Cs2MgMnCl6 (space group I4/mmm), Te substituting for Cl, 1 in 18 by HSE06 -> maximum local spin moment 4.591 μ_B
orthorhombic MgRb₂CsBr₅(100) (space group Immm), 7.9 Å thick film by r²SCAN -> conduction band minimum below the vacuum level 1.7 eV
PtTa2Se6, sheet by r²SCAN+D3(BJ)-ATM -> density of states N(E) averaged over approximately EF ± 0.4 eV 0.158 states/eV per atom
tetragonal Ti₈CN₃ (space group P4̄m2), S atom occupying a N lattice site (site 1 of 2), 1 of 6 replaced by r²SCAN -> density of states N(E) averaged over approximately EF ± 0.4 eV 0.507 states/eV per atom
trigonal In₆AuSr₂ (space group P3̄m1), Ag atom occupying an In lattice site, 1 of 36 replaced by HSE06 (remark: doubtful: the k-mesh, or the interpolation on it, may be too coarse) -> substitutional energy 0.3 eV
rhombohedral GaRu₄Zr₃ (space group R3̄m), Sn atom occupying a Ga lattice site, 1 of 4 replaced by r²SCAN+SOC -> substitutional energy 0.0 eV
Ba4SbS2 (space group P21/m), neutral H interstitial, 28-atom cell by HISS -> density of states N(E) averaged over approximately EF ± 0.4 eV 0.403 states/eV per atom
Sr3Pd6Bi2Sb (space group P-3m1) by r²SCAN+D3(BJ) -> density of states N(E) averaged over approximately EF ± 0.4 eV 0.319 states/eV per atom